Simulation summary

RuRhPt (Pmmn) / r2SCAN / electric field gradient Vzz at Pt 1.35 ×10²¹ V/m² / quadrupole asymmetry parameter for platinum 0.31